Calculated properties

formula & case & functional & remark & result \\
\hline
α-BeO & Cl dopant on an O site (Cl$_{\mathrm{O}}$), q = +1, defect density 1×10²⁰ cm⁻³, without phonon-carrier scattering, orientational average & r2SCAN + T-matrix and Boltzmann transport & this method missed its lab check on dopants that give free carriers; the defect's scattering is probably a little low & lattice thermal conductivity at 200 K 305 W/(m K); lattice thermal conductivity at 400 K 149 W/(m K); lattice thermal conductivity at 600 K 102 W/(m K) \\
2H-MoSe$_2$ & F dopant on a Se site (F$_{\mathrm{Se}}$) & DD-RSH-CAM & this method missed its lab check & transition level above valence band (+1/0) 0.55 eV; transition level below conduction band (+1/0) 0.83 eV \\
H interstitial at the a-SiO$_2$/a-InGaZnO$_4$ interface, structural model 2 & site in a-InGaZnO$_4$ at 0.6 Å from interface no. 1, bound to 1 O in the +1 state and to 1 In plus 1 Zn in the -1 state & r²SCAN & one site in one model; one charge is only metastable; the glass itself may hold the carrier; includes a wider rearrangement of the stack; the same calculation in HSE06 missed its lab check & transition level above valence band of amorphous InGaZnO4 (+1/-1) 2.33 eV \\
bare Cu2O(111) & ordered monolayer of the amine C18H39N (R-NH2 → RNH2*, R = octadecyl), 4.84 molecules per nm², 3 per cell & rev-vdW-DF2 & not checked against measurements; a non-stoichiometric surface may be more stable; not every molecule is bonded to the surface; includes a rearrangement of the surface & reaction energy per molecule (from the uncoated surface and the gas, negative if favourable) -2.69 eV; reaction energy per area (from the uncoated surface and the gas, negative if favourable) -13.0 eV/nm² \\
amorphous InGaZnO4 of low density (5.24 g/cm³) & O atom (bonded to 2 In, 1 Ga and 1 Zn; 3.69 Å from the defect) at interstitial H (charge +1; as a hydroxyl; nearest metals In at 2.6 Å, In at 2.7 Å, Ga at 3.0 Å, Ga at 3.1 Å and Zn at 3.1 Å) & LAK on r2SCAN geometries & such values missed their lab check; a learned potential made the glass & quadrupole coupling C_Q of ¹⁷O 1.70 MHz \\
aqueous cleavage of the Hf-N bond of Hf(NH2)3-NHHf(NH2)3 (a cluster model of a nitrogen-rich nitride of Hf) by acid hydrolysis with H3O⁺ & 1 M etchant, +3 explicit H2O, hydrolytic cleavage & ωB97M-V/C-PCM//B3LYP-D4 & this method missed its lab check; the change with temperature is unreliable; the metal has fewer neighbors than in many solids, so may react far more easily than its film; the metal may hold too few waters; ωB97M-V's barriers on metals are below measured ones; forms with a further bridge, which can be much lower, were left out & log10 of the Eyring rate per bond in s⁻¹ (80 °C, 1 mol/L of etchant) 8.0; log10 of the Eyring rate per bond in s⁻¹ (160 °C, 1 mol/L of etchant) 9.2 \\
interstitial H in the stack Mo(110)/amorphous SiO$_2$/Mo(110), with 1.8 additional O/nm² & 4.9 Å from the outermost electrode plane at interface 1, in a-SiO$_2$, 8.9×10¹³ cm⁻² & LAK & one site in one model & number of Bader electrons that the electrode gains from the defect -0.30; Bader charge of the H atom 0.65 e \\
Cu diffusion along the (21-31) twin boundary in hcp Ru & - & RPBE & the same calculation in r2SCAN missed its lab check & activation energy including any defect formation (along [-12-1-3]) 2.31 eV; activation energy including any defect formation (in the plane, perpendicular to [-12-1-3]) 2.83 eV; activation energy in the easiest direction minus the bulk's -2.12 eV; activation energy in the easiest direction minus the bulk's, plus the segregation energy -2.76 eV \\
Al(C$_2$H$_5$)F$_2$(ads) → Al(C$_2$H$_5$)F(ads) + F(ads) on Al-terminated Al$_3$Ta(110) & - & harmonic transition-state theory on r2SCAN+rVV10//rev-vdW-DF2 & the same calculation in rev-vdW-DF2 missed its lab check on barriers & log10 of the forward rate constant in s⁻¹ (200 °C) 4.9; log10 of the forward rate constant in s⁻¹ (300 °C) 6.5; log10 of the forward rate constant in s⁻¹ (400 °C) 7.6; log10 of the reaction probability per collision from the gas (300 °C) 0.0 \\
amorphous Si$_3$N$_4$ (NH$_2$: 4.3 nm⁻², NH: 4.3 nm⁻²) & Cl atom (bonded to Zr; one of 4 alike) of intact adsorbed ZrCl4, adsorbed at a surface density of 0.86 × 10¹⁴ per cm² & HSE06 ΔSCF on r2SCAN+rVV10 geometries & its lab check passed, but had no case like this; one small patch, and a learned potential made the glass; the surface is metastable, as it has a lower form & core-level Cl 2p3/2 binding energy (from the vacuum level of the adsorbate-free surface, calibrated to one measured line) 202.31 eV \\
subsurface interstitial N under the Si-terminated MnP-type RhSi(011) surface & axes b < a < c, 1.3 N atoms/nm², most stable site 2.15 to 4.3 Å deep & rev-vdW-DF2 & this method missed its lab check on pure metals; a whole plane shifted sideways, so it may depend on the slab's size & absorption energy (N taken from gaseous NH3 minus 3/2 H2, negative if exothermic) 2.87 eV; energy relative to N on the surface 1.39 eV \\
CuFCl⁺ → CuF⁺ + Cl (gas phase) & - & ωB97M-V//ωB97X-D3(BJ) & not checked against measurements; a ground state's spin is unsure & dissociation energy at 0 K 1.61 eV \\
A-La$_2$O$_3$ & Mn dopant on a La site (Mn$_{\mathrm{La}}$), N↑ − N↓ equivalent to 2 μB at q = +2 and 3 μB at q = +1 & r²SCAN & one charge is never the lowest (negative U); such energies were too low in their lab check & vertical emission energy if radiative (electron capture at charge +2) 1.59 eV; vertical photoionization energy (electron release from charge +1) 4.18 eV \\
amorphous indium gallium zinc oxide with an atomic ratio of In:Ga:Zn = 5:1:6 & O atom (bonded to 2 In and 1 Zn; 2.84 Å from the defect) at an O vacancy (charge +2; the missing O was bonded to 2 In and 2 Zn; nearest metals Zn at 1.9 Å, In at 2.2 Å, In at 2.3 Å, Zn at 2.6 Å and Ga at 3.2 Å) & HSE06 on r2SCAN geometries & such values missed their lab check; a learned potential made the glass & quadrupole coupling C_Q of ¹⁷O 4.97 MHz \\
F dopant at the O site of amorphous In-Zn-O with cation ratio In:Zn = 2:1 & site average & HISS & a learned potential made the glass; not checked against measurements; only 8 of 16 sites gave a value; some sites trap no further electrons; some of its traps are shallow in r2SCAN, and may ionise in a larger cell & transition level below conduction band (+1/-1) -0.84 eV \\
the gas-phase dissociative ionization e⁻ + Rh(hfac)(C2H4) → Rh(C2H4) + hfac⁺ (rearranged) + 2 e⁻ & hfac: hexafluoroacetylacetonato & ωB97M-V//ωB97X-D3(BJ) & not checked against measurements & thermochemical threshold energy at 0 K 13.68 eV \\
amorphous SiO$_2$ with a surface OH density of 4.1 nm⁻² & band of the bend of OH bonded to Si (the highest in wavenumber of 3 such; one mode per cell) at the reacting site after the step O-H* + SiH3(NiPr2) → O-SiH3* + HNiPr2, cell area 1.5 nm² & rev-vdW-DF2 & such values missed their lab check in r2SCAN+rVV10; one small patch, and a learned potential made the glass; the product may have lower forms & harmonic wavenumber 1141 cm-1 \\
H$_2$ adsorbate on the Al termination of θ-CuAl$_2$(001) with an existing adlayer of 8.2 CH$_3$ per nm² & surface cell area 1.46 nm² & optB88-vdW//rev-vdW-DF2 & the same calculation in rev-vdW-DF2 missed its lab check on clean surfaces & adsorption energy (negative if bound) -0.08 eV; change in adsorption energy from the clean surface (positive if weaker) -0.01 eV \\
CH$_3$C(CH$_2$)N* dissociation to CH$_3$C(CH)N* + H* at the (111) surface of nickel & - & RPBE//rev-vdW-DF2 & - & activation barrier from the adsorbed reactant 0.66 eV \\
amorphous SiBCN with 8 at.% H (Si$_{28}$B$_{24}$N$_{54}$C$_8$H$_{10}$ model) & reaction Si-C + NH3 → Si-NH2 + H-C of one molecule with one Si-C bond, one typical bond, r = 1.82 Å, θ(Si–C–X) = 104°/111°/119°, nearest neighbors of attacked Si: 3 N and 1 C, of leaving C: 2 B and 2 Si & transition-state theory on r2SCAN+rVV10 & not checked against measurements; the glass is a bond-switching model; other bonds change too; this glass's gap and easiest reactions may be those of defects; may be several orders of magnitude too high; no tunnelling or back reaction & log10 of the rate constant in s⁻¹ (once the molecule is beside the bond, 25 °C) 5.0; log10 of the rate per bond in s⁻¹ (in equilibrium with the gas at 1 bar, 25 °C) -148.3 \\
clean Co(0001) & ordered monolayer of the phosphonic acid C8H19O3P (R-PO(OH)2 → RPO3H* + ½ H2, R = octyl), packing density 3.81 molecules/nm², 1 per supercell & rev-vdW-DF2 & - & number of gauche bonds in the tails 0 per cell; mean number of bonds to the surface 3 per molecule; mean bond length from the molecule's O to the surface's Co 2.13 Å \\
reaction TiCpCl3* → TiCpCl2* + Cl* on Si-terminated C49-TiSi2(021) (axes a < c < b) & - & harmonic transition-state theory on RPBE//rev-vdW-DF2 & DFT didn't follow the whole path; the reactant is unbound in this method, so this means little & log10 of the forward rate constant in s⁻¹ (200 °C) 10.3; log10 of the forward rate constant in s⁻¹ (300 °C) 10.7; log10 of the forward rate constant in s⁻¹ (400 °C) 10.9 \\
Ga$_2$O$_3$ in the amorphous state & Ga atom (bonded to 4 O; to 5 O without the defect; 2.44 Å from the defect) at an O vacancy (charge +2; the missing O was bonded to 4 Ga; nearest metals Ga at 1.9 Å, Ga at 2.1 Å, Ga at 2.4 Å, Ga at 2.6 Å and Ga at 3.1 Å) & LAK on r2SCAN geometries & such values missed their lab check; a learned potential made the glass & quadrupole coupling C_Q of ⁷¹Ga 14.1 MHz \\
the reaction CH3C(CH3)N* → CH3C(CH2)N* + H* on Mo(111) & - & optB88-vdW//rev-vdW-DF2 & not checked against measurements & reaction energy (each species adsorbed separately) -0.44 eV \\